DFT results

Task: estimate the PBEsol result for Mn<sub>3</sub>Fe<sub>5</sub> in Cmm2 (at 12 GPa).
Answer: density of states within about 0.2 eV of the Fermi level 1.308 states/eV per atom, spin polarisation near the Fermi level 38.74 % and largest spin moment on one atom 2.048 μB

Task: estimate the PBEsol result for TiMoH in Amm2 (ε<sub>biax</sub> = -0.8% in the (001) plane).
Answer: density of states within about 0.2 eV of the Fermi level 0.659 states/eV per atom, mean Fermi velocity 4.152 10⁵ m/s, energy relative to the unstrained cell 1.768 meV/atom and mean in-plane stress, positive in tension -2.977 GPa

Task: estimate the PBEsol result for Ti<sub>4</sub>CN<sub>3</sub> in C2/m (ε<sub>biax</sub> = -1% in the (010) plane).
Answer: density of states within about 0.2 eV of the Fermi level 0.367 states/eV per atom

Task: estimate the r2SCAN result for MnRuSn4 in I422.
Answer: density of states within about 0.2 eV of the Fermi level 0.427 states/eV per atom, spin polarisation near the Fermi level -25.14 % and largest spin moment on one atom 3.455 μB

Task: estimate the PBE result for ZrTeSe<sub>5</sub> in Amm2.
Answer: density of states within about 0.2 eV of the Fermi level 0.478 states/eV per atom

Q: What does r2SCAN give for Zn<sub>3</sub>As<sub>2</sub> in Pn-3m?
A: The density of states within about 0.2 eV of the Fermi level is 0.121 states/eV per atom.

Q: What does SCAN give for Pb<sub>2</sub>TeS in Imma (lattice fixed to that of In<sub>2</sub>TeS)?
A: The density of states within about 0.2 eV of the Fermi level is 0.225 states/eV per atom.

Task: estimate the PBEsol result for RuSi in Fm-3m (remark: doubtful).
Answer: density of states within about 0.2 eV of the Fermi level 0.277 states/eV per atom

Task: estimate the PBEsol result for AgInCuSn in Pm (ε<sub>biax</sub> = -2.4% in the (001) plane).
Answer: density of states within about 0.2 eV of the Fermi level 0.344 states/eV per atom and energy relative to the unstrained cell 6.429 meV/atom

Q: What does LDA give for tetragonal GeScInSe4 in I-4m2, tetragonal ((001) biaxial strain, ε = +3%)?
A: The density of states within about 0.2 eV of the Fermi level is 0.230 states/eV per atom.

Task: estimate the PBE result for AuNi2Sn in P-6m2 (on the lattice of AuCu2Sn).
Answer: density of states within about 0.2 eV of the Fermi level 0.622 states/eV per atom and mean Fermi velocity 3.996 10⁵ m/s

Q: What does r²SCAN+D3(BJ) give for NbWO4 in P-6m2 (+0.5% biaxial strain in the (0001) plane)?
A: The density of states within about 0.2 eV of the Fermi level is 0.420 states/eV per atom.